Simulation summary

the second transition state for Nb–O bond breaking in Nb2O5 wet etching by aqueous F⁻ (cluster model NbO(OH)2-ONbO(OH)2) (3 further explicit waters, etchant at 1 mol/L, a path on which the metal first binds the new group; at this point: Nb-O breaks) was studied in B3LYP-D4/C-PCM, where its internuclear distance of the scissile Nb–O bond to the leaving group equals 3.149 angstrom and its abs(ν_imag) equals 80 cm-1.
Mg-substituted m-phase ZrO2 (P21/c) with a Mg cation fraction of 3.12% and a compensating O-vacancy fraction of 1.56% (Zr31MgO63 SQS supercell, one configuration, matched to the polar phase's (111) plane at +2% biaxial strain, own lowest-energy orientation) was studied in r²SCAN+rVV10, where its volume/cation equals 33.92 Å³ and its mean biaxial stress (tension positive) equals -2.1 GPa.
a supported Sn cluster of 3 atoms on α-SiO2(101) (cristobalite) with 4.9 single SiOH/nm² (putative global minimum, unreacted with the surface) was studied in rev-vdW-DF2 (remark: the same calculation in r2SCAN+rVV10 missed its lab check; the program warned about an electronic state; the flat form isn't level), where its binding energy per atom relative to free atoms (positive = bound) equals 2.07 eV.
Within PBE0-D3(BJ), the gas-phase reaction Hf(CF3)Cl3 → Hf(CF3)Cl2 + Cl (remark: not checked against measurements; a species has a lower, rearranged form) is found to have a bond dissociation energy at 298 K (as an enthalpy) of 516.7 kJ/mol and a ΔS_rxn at 298 K and 1 bar of 161 J/(mol K).
Within harmonic transition-state theory on RPBE//rev-vdW-DF2, scission of Rh(CH2CHCH2)(CO)2* into Rh(CH2CCH2)(CO)2* and H* on Si-terminated MnP-type RhSi(011) (cell axes ordered b < a < c) (remark: the barrier may be too low, as DFT didn't follow the whole path) is found to have a log10(k1/s⁻¹), forward step, T = 200 °C of -3.0, a log10(k1/s⁻¹), forward step, T = 300 °C of 0.0, a log10(k1/s⁻¹), forward step, T = 400 °C of 2.1, a log10 of the reverse rate constant in s⁻¹ at 300 °C, per site at unit coverages of -2.3 and a base-10 logarithm of the reactive sticking coefficient at 300 °C of -11.0.
Within B3LYP-D4/C-PCM, the oxidative attack of the HO2⁻ ion in water on the Si–Si bond of Si(OH)F-Si at a (100)-type edge of the hydrogen-terminated Si10 cage model of silicon (3 additional explicit water molecules, 1 M etchant, stepwise oxidation) (remark: this method missed its lab check; rough, as its top isn't a saddle) is found to have a free energy rise between the two structures that determine the ωB97M-V barrier (25 °C) of 41.8 kJ/mol.
lead-doped SnO2 (space group P42/mnm) with 4.17% of the tin substituted (1.1×10²¹ dopant atoms/cm³) (periodic dopants in charge state q = 0, undoped lattice parameters from r2SCAN, w/o SOC) was studied in HSE06 on r²SCAN geometries (remark: not checked against measurements), where its doping-induced valence band edge shift (aligned at the host cores) equals -0.014 eV, its Bloch character retained by the valence band edge equals 100 %, its percentage contribution of lead to the valence band maximum (VBM) equals 0.0 %, its doping-induced conduction band edge shift (aligned at the host cores) equals -0.125 eV, its conduction-band-edge spectral weight after doping equals 97 % and its lead character of the conduction band edge equals 7.3 %.
BuPO3H2 adsorbed on hydroxylated monoclinic ZrO2(-111), with 4.5 bridging OH per nm² (intact molecule, surface coverage 0.75 nm^-2) was studied in ωB97M-V//r²SCAN+rVV10 (remark: not checked against measurements; at best metastable, as a reacted form is lower in r2SCAN+rVV10), where its electronic adsorption energy ΔE_ads, exothermic negative equals -2.23 eV.
Within r2SCAN meta-GGA, N at an interstitial site (N_{i}) in tungsten silicide (I4/mmm, tetragonal) (remark: not checked against measurements) is found to have a relative formation energy of N (most stable site = 0) under extreme W-rich conditions, at which a native defect forms at no energy cost of 1.48 eV, a relative formation energy of N (most stable site = 0) under extreme Si-rich conditions, at which a native defect forms at no energy cost of 2.63 eV and a relative formation energy of N (most stable site = 0) at chemical potentials midway between the two limits of 0.10 eV.
Within HSE06-D3(BJ)//r²SCAN+rVV10, the etch step (*NH)(*O)SiF2 + HF(g) + H2O(g) → (*O)SiF3···*NH2 + H2O(g) (HF adding across the Si-N back bond, with H2O as the proton's relay; once the site has reacted with 1 HF) on amorphous Si2N2O with 1.7 NH2, 3.4 OH and 3.4 NH per nm² (at the Si that starts bonded to F at 1.58, F at 1.60, O at 1.62 and N at 1.68 Å, 1.18 nm² cell) (remark: one patch of a glass that a learned potential made; one site of one small amorphous model; the surface is metastable, as it has a lower form) is found to have a calculated Eg of the thin slab before reaction, surface states included of 5.14 eV, a highest occupied orbital energy of the initial slab on the absolute vacuum scale of -6.16 eV, an energy of the lowest unoccupied state of the initial slab, referenced to vacuum of -1.03 eV and a calculated band gap of the thin slab at the transition state, including surface states of 5.14 eV.
Within harmonic transition-state theory on optB88-vdW//rev-vdW-DF2, CH3N* → CH3* + N* on Cu(111) (remark: the same calculation in rev-vdW-DF2 missed its lab check on barriers) is found to have a log10(k1/s⁻¹), forward step, T = 200 °C of -8.7, a log10(k1/s⁻¹), forward step, T = 300 °C of -4.8, a log10(k1/s⁻¹), forward step, T = 400 °C of -2.1 and a log10 of the reverse rate constant in s⁻¹ at 300 °C, per site at unit coverages of 7.1.
gaseous Zr(OMe)3(SMe)⁻ (doublet, anion of: (methanethiolato)trimethoxozirconium) was studied in ωB97X-D3(BJ) (remark: the ion is at best metastable), where its Hirshfeld atomic charge of Zr equals 0.46 e, its stockholder (Hirshfeld) charge per MeO ligand equals -0.35 e, its Hirshfeld charge on the methanethiolato ligand equals -0.40 e, its net Hirshfeld spin population at the Zr site equals 0.86, its Hirshfeld spin on each OCH3 ligand equals 0.04 and its Hirshfeld spin population on the methanethiolato ligand equals 0.04.
A C atom (in C2F3O2, which has no bond to the surface; bonded to 2 O and C) of reacted CF3COOH (split into C2F3O2 (with no bond to the surface) and H (on N)) on NH2- and NH-covered beta-phase Si3N4(0001) (6.0 and 6.0 per nm², respectively) (surface coverage 0.67 nm⁻²) was studied in r²SCAN ΔSCF on r²SCAN+rVV10 geometries (remark: not checked against measurements; other products may be lower), where its initial-state C 1s binding energy shift with respect to C bound to 2 O and another C in gaseous CF3COOH equals -2.54 eV.
The 90° Shockley partial in ZnSe (F-43m) (Burgers vector 1/6⟨112⟩, line along ⟨110⟩, glide plane (111), lowest core structure found, dipole array with cores 19 Å apart) was studied in HSE06 on r²SCAN geometries (remark: not checked against measurements; a split core, whose energy depends on the cell), where its average line energy of the Se- and Zn-terminated dislocation cores, sum of core, elastic strain and fault terms equals 0.507 eV/Å.
Within harmonic transition-state theory on optB88-vdW//rev-vdW-DF2, iodine transfer from adsorbed SiI3OC(CH3)(CHC(CH3)(O)) to the Ru/Si-terminated (110) surface of CsCl-structured RuSi (forming SiI2OC(CH3)(CHC(CH3)(O))* + I*) (remark: the same calculation in rev-vdW-DF2 missed its lab check on barriers; it probably has a faster way to split) is found to have a log10 of the reverse rate constant in s⁻¹ at 300 °C, per site at unit coverages of -5.0 and a base-10 logarithm of the reactive sticking coefficient at 300 °C of 0.0.
a shorted capacitor of tetragonal (P4mm) PbTiO3 (001) between Pt(001) electrodes (17 cation planes thick, ending in PbO, at -1% biaxial strain, fcc Pt strained to fit the film, abrupt single-domain model) was studied in r²SCAN+rVV10 (remark: this method missed its lab check; includes any change in the interface's bonding), where its change in electron Schottky barrier height on polarization reversal (P away from minus toward the electrode) equals 0.43 eV, its ferroelectric modulation of the electron barrier height after scaling to a thick film (polarisation away from minus towards the electrode) equals 0.45 eV and its screening length λ_eff equals 0.020 angstrom.